Calculated properties

Task: estimate the r2SCAN result for an O atom (bonded to 2 In and 2 Zn at 1.98 to 2.17 Å) in a-In-Zn-O (cation ratio In:Zn = 1:3) (defect-free quenched configuration #4) (remark: such values missed their lab check; a learned potential made the glass).
Answer: C_Q (e²qQ/h) of ¹⁷O -1.14 MHz and EFG asymmetry parameter η 0.89

Task: estimate the r2SCAN+rVV10 result for SiMe3(NMe2) adsorbed on Si0.5Ge0.5(100)-(2×1), with one Cl on each dimer atom (coverage 0.82 per nm², intact) (remark: one random arrangement of the alloy).
Answer: Bader charge on the adsorbate (net, positive for electron loss) 0.05 e and adsorbate-induced shift of the vacuum level -0.23 eV

Q: What does r2SCAN-D4//ωB97X-D3(BJ) give for the gas-phase electron-impact dissociative ionization e + NbOCl → NbCl⁺ + O + 2e (remark: not checked against measurements)?
A: The thermochemical reaction threshold ΔE(0 K) is 14.84 eV.

Task: estimate the r2SCAN result for a Ge atom occupying an Y lattice site neighboring a N atom occupying an O lattice site in cubic Y2O3 (charge +4, C1 symmetry, local vibrational mode: the 3rd highest of 4 found about its light atoms) (remark: its lab check passed, but had no case like this).
Answer: ν_harm 682 cm-1, harmonic wavenumber after ¹⁴N → ¹⁵N isotopic substitution at the defect N atom 676 cm-1 and harmonic LVM frequency (one oxygen close to the defect as ¹⁸O instead of ¹⁶O) 660 cm-1

Q: What does transition-state theory on r2SCAN+rVV10 give for the reaction HfCp(NMe2)3 → Hf(C5H5)(NMe2)2* + NMe2* (HfCp(NMe2)3 = (cyclopentadienyl)tris(dimethylamido)hafnium) at a full inhibitor layer of acetylacetone (enol) (bound by Hacac → C5H7O2* + ½ H2; 2.7 per nm²) on bare Cu(111) (1.48 nm² cell, gas at 10 Pa) (remark: not checked against measurements; a structure isn't fully relaxed; from a constrained structure, not a true saddle; the inhibitors move aside, over an unknown barrier; with estimated vibrations)?
A: The log10 of the first-order pre-exponential factor for reaction of the adsorbed species in s⁻¹ at 250 °C is 9.8 and the log10 k_fwd (k_fwd in s⁻¹, adsorbed reactant) at 250 °C is -11.2.

Task: estimate the HSE06-D3(BJ)//r2SCAN+rVV10 result for the reaction N2(g) → N2* (addition to dangling bonds; one N atom bonds to each site) at two neighbouring atoms of a step's edge (bare Si and bare Si) on 4H-SiC(000-1) with bilayer-height steps and H termination away from the reaction site (slab model with a 2.62 nm² lateral cell) (remark: not checked against measurements; a structure isn't fully relaxed; its electronic state is in doubt).
Answer: adsorption energy before reaction (negative if bound) -0.15 eV and product energy referenced to the separated reactants -0.62 eV

Task: estimate the transition-state theory on PBE0-D3(BJ) result for the gas-phase reaction Hf(NMe2)3(NEtMe) → Hf(NHMe)(NMe2)3 + C2H4 (remark: not checked against measurements).
Answer: log10 of the high-pressure-limit rate constant in s⁻¹ at 200 °C -16.9, log10 of the high-pressure-limit rate constant in s⁻¹ at 300 °C -11.7 and log10 of the high-pressure-limit rate constant in s⁻¹ at 400 °C -7.9

Q: What does transition-state theory on rev-vdW-DF2//r2SCAN+rVV10 (no better than guessing on published processes) give for the initial uptake of (cyclopentadienyl)tris(dimethylamido)hafnium after the inhibitor N,N-dimethylaniline (100 Pa; a full layer wherever it stays) on clean Ru(0001) compared with amorphous HfO2 with an OH density of 6.7 nm⁻² (at 10 Pa precursor) (remark: this method missed its lab check on sticking probabilities; first steps on ideal surfaces, not a film's selectivity; one patch of a glass that a learned potential made; this approach missed its lab check on selectivity; uptake on Ru(0001) may be too high)?
A: The log10[uptake rate on Ru(0001) / uptake rate on HfO2] at 150 °C is -18.4, the log10[uptake rate on Ru(0001) / uptake rate on HfO2] at 250 °C is -17.0 and the log10[uptake rate on Ru(0001) / uptake rate on HfO2] at 350 °C is -15.7.

Q: What does PBE0-D3(BJ)/SMD//B3LYP-D4 give for aqueous-phase HF attack on a GeH(GeH3)2–H cluster representing germanium with cleavage of the Ge–H bond (6 more waters included explicitly, 1 mol dm⁻³ etchant, proceeds directly with no adduct) (remark: this method missed its lab check)?
A: The free energy of the pre-reaction complex with respect to the isolated reactants at 25 °C is 28.3 kJ/mol, the ΔG(separated reactants → TS) at 25 °C for Ge–H rupture accompanied by Ge–F formation and H transfer is 134.3 kJ/mol and the product-complex free energy at 25 °C, referenced to the free reactants is 37.4 kJ/mol.

Task: estimate the harmonic transition-state theory on RPBE//rev-vdW-DF2 result for scission of surface-bound SiH2CH3 into surface-bound CH3 and SiH2 on Mo(110).
Answer: log10 of the forward rate coefficient in s⁻¹ at 200 °C -1.7, log10 of the forward rate coefficient in s⁻¹ at 300 °C 0.7, log10 of the forward rate coefficient in s⁻¹ at 400 °C 2.3 and common logarithm of the rate constant of the back reaction in s⁻¹ per site, at 300 °C and unit coverages 2.8

Q: What does HSE06 on r2SCAN geometries give for a Ga atom (bonded to 5 O at 1.80 to 1.99 Å) in amorphous phase of In-Ga-Zn-O with 3:1:2 cation stoichiometry (defect-free quenched configuration #6) (remark: such values missed their lab check; a learned potential made the glass)?
A: The ⁷¹Ga C_Q is -6.9 MHz.

Task: estimate the HSE06-D3(BJ)//r2SCAN+rVV10 with a ωB97M-V cluster correction result for the etch step (*O)2SiF2 + PF5(g) → (*O)SiF3 + *OPF4 (PF5 breaking the Si-O back bond; once the site has reacted with 1 HF) on α-cristobalite SiO2(101) with 4.9 single silanols per nm² (1.63 nm² cell) (remark: r2SCAN+rVV10 missed its lab check on barriers; a barrierless path may exist).
Answer: intrinsic activation barrier (referenced to the adsorbed reactants) 1.52 eV, TS energy relative to isolated reactants 1.24 eV, Ea,rev 0.87 eV and Ea,overall (largest value of later-state energy minus earlier-state energy) 1.52 eV

Task: estimate the transition-state theory on ωB97M-V//PBE0-D3(BJ) result for the gas-phase reaction WO2Br2 + H2 → WO2HBr + HBr (remark: not checked against measurements).
Answer: base-10 logarithm of the per-molecule reaction rate in s⁻¹ at 200 °C and p(co-reactant) = 100 Pa -12.1, base-10 logarithm of the per-molecule reaction rate in s⁻¹ at 300 °C and p(co-reactant) = 100 Pa -9.2 and base-10 logarithm of the per-molecule reaction rate in s⁻¹ at 400 °C and p(co-reactant) = 100 Pa -7.2

Task: estimate the r2SCAN result for an O vacancy holding one H (charge 0; as H on metal; the missing O was bonded to 3 Ga; nearest metals Ga at 1.9 Å, Ga at 2.0 Å, Ga at 3.0 Å, Ga at 3.0 Å and Ga at 3.0 Å) in amorphous form of Ga2O3 (remark: not checked against measurements; a learned potential made the glass; this form is never the stable one in HSE06).
Answer: rms width of the whole ESR spectrum from In, Ga and H hyperfine coupling 136.8 mT, standard deviation of the complete electron paramagnetic resonance line shape from hyperfine coupling to all indium, gallium and hydrogen nuclei but the single largest contributor 9.4 mT and PR_spin (fraction of cell, ≈180 atoms) 0.026

Q: What does r2SCAN ΔSCF on r2SCAN+rVV10 geometries give for a surface Si atom (bonded to 3 Co and 3 Si, and to Cl of the adsorbate; level with the adsorbate-free surface's top heavy atom) beside intact adsorbed AlMe2Cl on bare CoSi2(111), ending in a Si-Co-Si trilayer (coverage 0.91 per nm²) (remark: its lab check passed, but had no case like this; at best metastable, as a reacted form is lower)?
A: The silicon 2p3/2 electron binding energy below the Fermi level after calibration against a single experimental peak is 99.62 eV, the ΔBE(Si 2p3/2) vs. the substrate peak is 0.23 eV, the initial-state contribution to the Si 2p3/2 core-level shift relative to the substrate peak is 0.28 eV and the screening component of the substrate-referenced silicon 2p3/2 binding-energy shift is -0.05 eV.

Q: What does r2SCAN on r2SCAN+rVV10 geometries give for the reaction Si-O + H2O → Si-OH + H-O of one molecule with one Si-O bond in amorphous MgSiO3 (at one 1.71 Å bond picked for a low product, with the attacked Si bonded to 4 O, and the leaving O to 2 Si and 1 Mg at angles of 112° and 112° to the bond) (remark: not checked against measurements; a learned potential made the glass; other bonds change too; the search is unsure in glasses with a metal; counted from a lower form of the glass)?
A: The relative energy ΔE of the reactant complex (free gas + empty glass = 0) is -0.30 eV.

Q: What does ωB97M-V/SMD//B3LYP-D4 with no outer waters give for the aqueous conversion of [La(OH)(H2O)7]²⁺ (dodecahedral, singlet) to [La(OH)(H2O)6]²⁺ (pentagonal bipyramidal, singlet) (balanced by liquid water) (remark: not checked against measurements)?
A: The standard Gibbs free energy change at 25 °C is 3.3 kJ/mol.

Task: estimate the PBEsol result for TaN (space group P-6m2) (WC-type structure, in compression along [0001], other stresses relaxed) (remark: past the first instability in r2SCAN).
Answer: true compressive stress at 22% compression 305.8 GPa, true compressive stress at 24% compression 337.6 GPa, true compressive stress at 25% compression 340.0 GPa, true compressive stress at 25.5% compression 337.0 GPa and true compressive stress at 26% compression 277.5 GPa

Task: estimate the DD-RSH-CAM result for a Li atom occupying a Be lattice site in α-BeO (remark: a lower state may be missing; this method missed its lab check on levels).
Answer: zero-phonon line for electron capture in charge state 0 9.32 eV, relaxation energy for electron capture in charge state 0 1.81 eV, avg. phonon energy (e⁻ capture at q = 0) 104 meV, lower bound on the HR factor for electron capture at charge 0 17.4, classical activation energy for non-radiative electron capture by a centre of charge 0 7.79 eV and luminescence band maximum for radiative capture of an electron by the defect with charge 0 7.51 eV

Q: What does rev-vdW-DF2 give for Br in place of one Co atom 4.0 Å below the ferromagnetic Co(0001) surface (remark: this method missed its lab check on pure metals)?
A: The substitution energy with Br referenced to HBr(g) − ½ H2(g) and Co to ferromagnetic bulk Co is 3.09 eV.

Task: estimate the r2SCAN-D4/SMD//B3LYP-D4 result for the aqueous cleavage of the Si-N bond of Si(NHSiH3)(OSiH3)(OH)-NHSiH3 (a cluster model of silicon oxynitride) by OH⁻ (3 further explicit waters, etchant at 1 mol/L, associative path) (remark: this method missed its lab check; ωB97M-V's Si-N barriers are far below those from measured etch rates).
Answer: maximum Gibbs energy rise from the reactants or any minimum to a later transition state at 25 °C 39.6 kJ/mol and log₁₀(k_TST/s⁻¹) per bond (25 °C, [etchant] = 1 M) 5.9

Task: estimate the PBE0-D3(BJ)/SMD//B3LYP-D4 result for the wet chemical oxidation of the Ge-Si bond in SiGe (cluster model GeH(GeH3)2-SiH3) by aqueous H2O2 (stepwise oxidative pathway, 1 M etchant, 3 added explicit waters) (remark: this method missed its lab check; ωB97M-V's barriers for Ge and SiGe are far above those from measured etch rates).
Answer: maximum Gibbs energy rise from the reactants or any minimum to a later transition state at 25 °C 114.6 kJ/mol and log₁₀(k_TST/s⁻¹) per bond (25 °C, [etchant] = 1 M) -7.3

Task: estimate the scalar-relativistic Hartree-Fock result for the Ne–Lu pair (neutral atoms, isolated) (energies in the center-of-mass system, collision at zero impact parameter, lowest state found) (remark: not checked against measurements).
Answer: r_min at 1 eV 2.153 angstrom, r_min at 3 eV 1.796 angstrom, r_min at 10 eV 1.493 angstrom, r_min at 30 eV 1.231 angstrom, r_min at 100 eV 0.938 angstrom and r_min at 300 eV 0.711 angstrom

Task: estimate the HSE06 on r2SCAN geometries result for an In atom (neighbours O at 2.08, 2.14, 2.21 and 2.29 Å; nearest metal Zn at 2.81 Å; 1.78 Å from the defect) with the most spin in its sphere at an O vacancy (charge +1; the missing O was bonded to 1 In, 1 Ga and 1 Zn; nearest metals In at 1.8 Å, Ga at 2.2 Å, Zn at 2.2 Å, Zn at 2.8 Å and Ga at 3.0 Å) in melt-quenched amorphous InGaZnO4 (quench rate 3 K/ps) (remark: a learned potential made the glass; it may ionize in a larger cell; this form is never the stable one in HSE06).
Answer: spin-up minus spin-down s-electron count in the atomic PAW sphere 0.120 electrons, p-electron spin moment of the atom within its PAW sphere 0.044 electrons and net spin of d character in the atom's projector augmented-wave sphere 0.009 electrons

Q: What does transition-state theory with Eckart tunneling on PW6B95-D3(BJ)//ωB97X-D3(BJ) give for the ligand redistribution SiF4(g) + SiH3N(CH3)2(g) → SiF3N(CH3)2(g) + SiH3F(g) (remark: not checked against measurements)?
A: The log10 k at 100 °C (high-pressure limit, k in cm³ molecule⁻¹ s⁻¹) is -20.8, the log10 k at 200 °C (high-pressure limit, k in cm³ molecule⁻¹ s⁻¹) is -19.6, the log10 k at 300 °C (high-pressure limit, k in cm³ molecule⁻¹ s⁻¹) is -18.8 and the log10 k at 400 °C (high-pressure limit, k in cm³ molecule⁻¹ s⁻¹) is -18.2.

Q: What does HISS give for oxygen vacancy near the a-HfO2/a-InGaZn4O7 interface (6.7 Å into the amorphous InGaZn4O7 from interface 1, total charge +2, reaction: H in the O vacancy + H on a nearby anion → the vacancy + H2) (remark: one path at one site in one model; the reactants have a lower arrangement; not checked against measurements)?
A: The forward activation energy is 0.63 eV and the ΔE_rxn is 0.13 eV.

Task: estimate the HSE06 on r2SCAN geometries result for a Ga atom (bonded to 4 O; 3.62 Å from the defect) at an O vacancy holding one H (charge -1; as H on metal; the missing O was bonded to 2 Ga and 1 Zn; nearest metals Ga at 1.4 Å, Zn at 1.5 Å, Ga at 2.1 Å, Zn at 3.1 Å and Ga at 3.3 Å) in a-Ga-Zn-O (cation ratio Ga:Zn = 2:1) (remark: such values missed their lab check; a learned potential made the glass; metals trap two of the electrons, and in HSE06 such forms are almost never as stable as charge +1).
Answer: ⁷¹Ga C_Q -16.6 MHz

Task: estimate the r2SCAN result for Y2Ni2In (space group Cmmm, No. 65) (cell edges c, a, b in order of increasing length).
Answer: unit-cell edge length a 3.866 angstrom, lattice parameter b 14.208 angstrom and cell length c 3.702 angstrom

Q: What does HSE06 + transition-state theory with r2SCAN prefactors give for oxygen vacancy in 3:2:1 amorphous In-Ga-Zn oxide (In:Ga:Zn cation ratio) (model 3 (174 atoms/cell)) (remark: a learned potential made the glass; not checked against measurements; corrected for the glass's own relaxation)?
A: The Arrhenius activation energy of the defect diffusivity (q = +2, 100–400 °C) is 1.12 eV and the log10 of the diffusion pre-exponential factor D0 in cm²/s, charge state +2, 100 to 400 °C is -2.3.

Q: What does r2SCAN give for an O atom (bonded to 1 Ga and 3 Zn; 3.96 Å from the defect) at an O vacancy holding two H (charge +2; as one H on metal and a hydroxyl; the missing O was bonded to 1 In, 1 Ga and 1 Zn; nearest metals Ga at 2.1 Å, Zn at 2.5 Å, In at 2.7 Å, Zn at 3.3 Å and Ga at 3.5 Å) in amorphous phase of In-Ga-Zn-O with 1:3:6 cation stoichiometry (remark: such values missed their lab check; a learned potential made the glass)?
A: The C_Q (e²qQ/h) of ¹⁷O is -1.35 MHz and the EFG asymmetry parameter η is 0.71.

Task: estimate the r2SCAN + T-matrix and Boltzmann transport result for interstitial Ni in MgO (space group Fm-3m) (neutral, 1e20 defects/cm³) (remark: this method missed its lab check; rough, as an atom is too loosely held to be harmonic).
Answer: phonon thermal conductivity degradation (T = 300 K) 42 % and increase in thermal resistivity at 300 K 13 m K/kW

Task: estimate the PBEsol on r2SCAN+rVV10 geometries result for the layered Ruddlesden-Popper perovskite Ba3Ti2O7 ((001) epilayer, biaxial strain -2%, SG I4/mmm, ideal R-P axes, a ≤ b) (remark: not checked against measurements).
Answer: average barium Born charge along a 2.76 e, average Ba Born charge Z* parallel to b 2.76 e, average Born effective charge of Ba along the c axis 2.82 e, average titanium Born charge along a 7.12 e, average Ti Born charge Z* parallel to b 7.12 e and average Born effective charge of Ti along the c axis 5.46 e